Ir(CH2CHCH2)(CO)3* → Ir(CH2CCH2)(CO)3* + H* on Ir(211) precovered with 7.7 O/nm² (1.82 nm² cell) was studied in harmonic transition-state theory on RPBE//rev-vdW-DF2 (remark: an adsorbed state may be short-lived; it may split as it lands; the barrier may be too high, as the path starts above the reactants' lowest state; may be too fast, as any rise to the separated fragments isn't counted; the reactant is unbound in this method, so this means little), where its log10 of the forward rate constant in s⁻¹ at 200 °C equals 2.8, its log10 of the forward rate constant in s⁻¹ at 300 °C equals 4.6 and its log10 of the forward rate constant in s⁻¹ at 400 °C equals 5.8.
Within rev-vdW-DF2//r2SCAN+rVV10, the reaction H2O(g) → OH* + H* (dissociative adsorption; OH goes to the Ga atom and H to the As atom) at two top atoms that face each other across a trough (bare Ga and bare As) on clean GaAs (110) (1.35 nm² cell) (remark: r2SCAN+rVV10 missed its lab check on barriers) is found to have an activation energy from the adsorbed state of 0.86 eV, a relative energy of the transition state (zero = separated reactants) of 0.07 eV and an E_a,rev of 0.16 eV.
An S atom (in Cl2S, which has no bond to the surface; bonded to 2 Cl) of reacted SOCl2 (split into Cl2S (with no bond to the surface) and O (on Si)) on Si(100)-(2×1):H,OH with one of each on every dimer and all OH along the same edge of the row (coverage 0.85 per nm²) was studied in r2SCAN ΔSCF on r2SCAN+rVV10 geometries (remark: not checked against measurements; the surface is metastable, as it has a lower form; other products may be lower; less sure, as electrons probably drifted into a level that the hole pulls down; a charge-transfer final state, so the main line may lie higher), where its S 2p3/2 binding energy shift vs. gaseous SOCl2 (reference S bonded to O and 2 Cl) equals -5.57 eV and its final-state (screening) contribution to the S 2p3/2 binding-energy shift relative to S bonded to O and 2 Cl in gaseous SOCl2 equals -2.81 eV.
Within PBEsol ΔSCF on HSE06 geometries, an In atom (bonded to 5 O at 2.07 to 2.44 Å; 5.2 Å from the defect's centre; 0.6 Å into the amorphous Al2O3 from the interface) at an O vacancy with added H (charge +3; 0.9 Å into the amorphous In3GaZn2O8 from the interface) in a stack of amorphous Al2O3 film on amorphous In3GaZn2O8 (remark: atoms' shifts narrowly missed their lab check; one small model of the interface; includes a wider rearrangement of the stack; atoms move off their sites; the passivant doesn't stay bonded at the defect; a final state kept from drawing electrons into an empty level) is found to have an In 3d core-level shift relative to the same atom in the defect-free structure of 0.91 eV, an In 3d binding-energy shift excluding final-state screening, vs. the same atom with no defect of 0.94 eV and a core-hole screening contribution to the In 3d shift with respect to the same atom in the absence of the defect of -0.03 eV.
A Cl-on-Te substitution in zinc-blende ZnTe (net spin 1 μB at charge 0 and 0 μB at charge -1) was studied in HISS (remark: one charge is never the lowest (negative U); such values missed their lab check), where its E_rel (q = 0, from the q = -1 geometry) equals 0.72 eV.
Within r2SCAN, an O atom (bonded to 1 In and 3 Zn; 3.39 Å from the defect) at an O vacancy with one H 3.7 Å away (charge -1; as H on metal; the missing O was bonded to 4 Zn; the metals nearest to the vacant site are Zn at 1.3 Å, Zn at 1.7 Å, Zn at 1.7 Å, Zn at 2.8 Å and In at 3.3 Å) in amorphous InZnO_x (In/Zn = 1/3) (remark: not checked against measurements; a learned potential made the glass; it may ionize in a larger cell; metals trap two of the electrons, and in HSE06 such forms are almost never as stable as charge +1; includes a lasting rearrangement of the glass; without the cell's charged background, about 0.2 eV higher per unit of positive charge; with the core hole its sign may differ) is found to have an initial-state oxygen 1s core-electron binding energy minus its mean value in the film without defects of 0.16 eV and an initial-state contribution to the O 1s binding energy shift, referenced to the same atom with no defect present of 0.12 eV.
Within rev-vdW-DF2, I atom on Ni-terminated δ-Ni2Si(100) with axes b < a < c and a precoverage of 13.4 Si atoms nm⁻² (1.05 nm² cell) (remark: the surface itself rearranges) is found to have an adsorbate net charge from Bader charge analysis of -0.47 e, an adsorption-induced work function change of -0.05 eV and a highest adsorbate normal-mode frequency (harmonic approximation) of 138 cm⁻¹.
SiH3Cl* → SiH2Cl* + H* on the Si-terminated CoSi2(111) surface with 0.7 iPr-DAD/nm² preadsorbed (1.49 nm² cell, iPr-dad: 1,4-diisopropyl-1,4-diazabutadiene) was studied in rev-vdW-DF2 (remark: not checked against measurements), where its ΔE_rxn (species adsorbed separately) equals -1.09 eV.
[Zr(C6H12NO3)(OH)(H2O)](aq) (distorted octahedral, singlet, ligand bound by 3 alcohol O and 1 amine N; ligand, in any protonation state: triethanolamine) was studied in B3LYP-D4/C-PCM with no outer waters, where its interatomic distance between Zr and the ligand's alcohol O equals 2.034 Å, its Zr–N_amine bond distance equals 2.571 Å, its d(Zr–OH) equals 2.021 Å and its bond length R(Zr–OH₂) equals 2.385 Å.
A defect pair of a N-on-O substitution and an Al-on-Sn substitution in rutile SnO2 (P42/mnm) (charge -1, spin 1/2, about C2v symmetry, nucleus: O with 1 Al at 1.97 Å and 2 Sn at 2.04 to 2.05 Å, 2.79 Å from the atom with the most spin, mean of 4 alike) was studied in HSE06, where its a_iso(¹⁷O) equals -2.83 MHz, its A_dip(¹⁷O) (A∥ = A_iso + 2A_dip) equals -2.18 MHz, its ¹⁷O quadrupolar coupling constant C_Q equals 5.99 MHz, its EFG asymmetry parameter η equals 0.43, its net spin within the atom's Voronoi cell equals 0.010 electrons and its spin-up minus spin-down p occupation in the atom's PAW sphere equals 0.009 electrons.
Within HSE06 ΔSCF on r2SCAN+rVV10 geometries, an Al atom (in CH3Al; bonded to C, and to 3 O of the surface) of the adsorbed product of the step O-H* + O-AlMe2* → (O)2AlMe* + CH4 (earlier: AlMe3 monomer binds at O-H and loses Me as CH4) on hydroxylated hexagonal La2O3(0001) (10.0 OH/nm²) (coverage 0.83 per nm²) (remark: its lab check passed, but had no case like this; one of several forms of this termination; the surface is metastable, as it has a lower form; its calibration, in a metal, may not carry over; the product may have lower forms; a little less sure, as it converged slowly) is found to have an E_B(Al 2p3/2) (adsorbate-free surface E_vac = 0, calibrated to one experimental line) of 76.18 eV.
Within r2SCAN ΔSCF on r2SCAN+rVV10 geometries, a C atom (bonded to H, C and 2 Co) of intact adsorbed dicobalt hexacarbonyl tert-butylacetylene on hydroxylated (-111) face of monoclinic-phase HfO2 bearing 2.3 terminal and 2.3 bridging OH groups per square nanometer (coverage 0.76 per nm²) (remark: not checked against measurements) is found to have an initial-state part of the C 1s shift (relative to C bonded to H, C and 2 Co in gaseous CCTBA) of 0.69 eV.